Computed values

hexagonal Mg3Y3Pd2Au(10-10) (P-62m, no. 189), film thickness 6.4 Å by r2SCAN+SOC -> WF 3.1 eV
monoclinic Pd4AuIn(100) (C2/m, no. 12), film thickness 4.2 Å by vdW-DF-C09 (remark: doubtful: it includes the strain energy of another functional's geometry) -> γ_surf 2.0 J m⁻²
tetragonal RuPtNi2Al4(110) (P4mm, no. 99), film thickness 8.5 Å by PBEsol -> electronic density of states near the Fermi level (within about 0.2 eV) 0.434 states/eV per atom
MgGa2, (0001) film, about 10 Å thick by PBEsol -> WF 4.4 eV
hexagonal YAlCO(11-20) (P6_3mc, no. 186), film thickness 5.1 Å by N12-SX -> theoretical electronic band gap 1.4 eV
Y3PdIn2Al3 (P-62m), (10-10) surface, 12.3 Å film by PBEsol -> γ_surf 1.3 J m⁻²
tetragonal Cs2PtCl4 (P4/mmm, no. 123), Ga_{Pt}, 1 of 4 replaced by HSE06 -> energy of substitution 0.1 eV
Zr5Pb3 (P63/mcm) by SG4 -> electronic density of states near the Fermi level (within about 0.4 eV) 0.727 states/eV per atom
tetragonal MgTiCuIn(110) (P4mm, no. 99), film thickness 8.5 Å by PBEsol -> WF 4.1 eV
tetragonal Cs2Sr2PAs (P4mm, no. 99), neutral v_{Sr}, 24-atom host supercell by vdW-DF2 -> net spin magnetisation per cell 1.992 Bohr magnetons, largest single-site spin moment (m_max) 0.154 Bohr magnetons
orthorhombic Cu2CdSnSe2Te2 (Fmm2, no. 42) by rev-vdW-DF2 -> electronic density of states near the Fermi level (within about 0.4 eV) 0.163 states/eV per atom
orthorhombic SrSiO3(010) (Pna2_1, no. 33), film thickness 11.3 Å by rigid-ion Morse (force field) -> γ_surf 0.5 J m⁻²